DFT results

## Pb3TeSeI2 [Cm]
r²SCAN results
m<sub>h</sub>* (harmonic average over directions): 0.433 m_e

## CaAl<sub>2</sub>As<sub>2</sub> [R-3m, #166]
LDA results
mean atomic volume: 22.4 A^3/atom

## SrIr<sub>3</sub>Ga<sub>2</sub> [P6/mmm, #191]
HSE results
remark: doubtful: it includes the strain energy of another functional's geometry
enthalpy of formation: -0.58 eV/atom

## SnPt2S3Se3 [P3m1], -1.6% biaxial strain in the (0001) plane
r2SCAN+D3(BJ)-ATM results
mean atomic volume: 21.5 A^3/atom

## Ag<sub>2</sub>Se<sub>3</sub> [Immm, #71]
AM05 results
mean atomic volume: 22.2 A^3/atom

## MgCdGe [F-43m, #216], uniaxial strain ε = +0.75% along [111]
r2SCAN+D3(BJ)-ATM+SOC results
E(ε) − E(0): 0.373 meV atom⁻¹
uniaxial stress (+ tensile, − compressive): 0.735 GPa

## NpSbSe [P4/nmm, #129]
r²SCAN results
density of states within about 0.2 eV of the Fermi energy: 0.165 states/eV per atom
spin polarisation in the vicinity of the Fermi level: 84.04 %
maximum spin magnetic moment on a single atom: 3.758 μ_B

## BaCuSi [P6<sub>3</sub>/mmc, #194]
MACE-MPA-0 (machine-learned potential) results
enthalpy of formation: -0.26 eV/atom

## NpTeO5, sheet
PBEsol+U+D3(BJ) results
total magnetic moment per atom: 0.14 Bohr magnetons per atom

## C<sub>2</sub>F<sub>3</sub>N [P2<sub>1</sub>/c, #14], at 1.5 GPa
r2SCAN+D3(BJ) results
mean atomic volume: 12.6 A^3/atom

## Ca6HfS8 [Fm-3m], -3% uniaxial strain along [111]
HSE results
mean atomic volume: 23.8 A^3/atom

## Ti<sub>3</sub>ZrC<sub>3</sub> [Cmcm, #63], at the lattice parameters of Ti<sub>3</sub>VC<sub>3</sub>
LDA results
density of states within about 0.4 eV of the Fermi energy: 0.412 states/eV per atom

## Sr3Sb2O8 [R-3m]
LDA results
remark: doubtful
m<sub>h</sub>* (harmonic average over directions): 2.557 m_e

## Be<sub>4</sub>CdTe<sub>5</sub> [P3m1, #156]
HSE results
remark: doubtful: it includes the strain energy of another functional's geometry
enthalpy of formation: -0.44 eV/atom

## BeMg<sub>3</sub>S<sub>2</sub>Te<sub>2</sub> [R3m, #160]
GGA-PBEsol results
elastic constant C<sub>13</sub>: 31.90 GPa
elastic constant C<sub>33</sub>: 91.58 GPa
elastic constant C<sub>44</sub>: 11.69 GPa
Poisson's ratio (Hill): 0.345
longitudinal acoustic velocity (polycrystalline average): 4.674 km s⁻¹
transverse elastic wave velocity in the polycrystal: 2.276 km s⁻¹

## Ti<sub>2</sub>PSb [P6<sub>3</sub>/mmc, #194], under uniaxial strain of +2% in the [11-20] direction, other dimensions fixed
HSE12s results
density of states within about 0.2 eV of the Fermi energy: 0.293 states/eV per atom
E(ε) − E(0): 4.340 meV atom⁻¹
uniaxial stress (+ tensile, − compressive): 3.921 GPa

## Sc<sub>2</sub>MnMoO<sub>6</sub> [R3, #146]
PET-OMat-S (machine-learned potential) results
elastic constant C<sub>44</sub>: 52.30 GPa
Poisson's ratio (Hill): 0.345
longitudinal acoustic velocity (polycrystalline average): 7.073 km s⁻¹
transverse elastic wave velocity in the polycrystal: 3.438 km s⁻¹
θ<sub>D</sub>^el: 501.2 K

## Zn<sub>2</sub>HgTe<sub>3</sub> [P1, #1], uniaxial strain ε = +2.4% along [001]
SevenNet-l3i5+D3(BJ) (machine-learned potential) results
E(ε) − E(0): 1.935 meV atom⁻¹
uniaxial stress (+ tensile, − compressive): 0.960 GPa

## CrVTiN<sub>3</sub> [P3m1, #156]
r²SCAN results
remark: not the ground state
total magnetic moment per atom: 0.66 Bohr magnetons per atom

## CoRuCuAl<sub>2</sub> [P4mm, #99], shear strain of +1.8% between the [001] and [100] directions
HSE results
density of states within about 0.2 eV of the Fermi energy: 0.483 states/eV per atom

## Y<sub>4</sub>IrTe<sub>3</sub> [Cmmm, #65], Cmmm configuration
optB88-vdW results
density of states within about 0.4 eV of the Fermi energy: 0.644 states/eV per atom

## double perovskite Sr<sub>2</sub>CuWO<sub>6</sub>, (100) in-plane biaxial strain of -0.75%
CHGNet 0.3.0 (machine-learned potential) results
E(ε) − E(0): 0.723 meV atom⁻¹
average in-plane stress (tensile positive): -1.193 GPa

## Xe [Fm-3m, #225]
r2SCAN+D3(BJ) results
m<sub>h</sub>* (harmonic average over directions): 1.514 m_e

## CoCN2 [P63/mmc]
r²SCAN results
density of states within about 0.2 eV of the Fermi energy: 0.337 states/eV per atom
polycrystalline shear modulus in the Voigt-Reuss-Hill approximation: 74.87 GPa
VRH-averaged elastic modulus E: 197.0 GPa
elastic constant C<sub>11</sub>: 233.9 GPa
elastic constant C<sub>12</sub>: 84.55 GPa
elastic constant C<sub>13</sub>: 138.0 GPa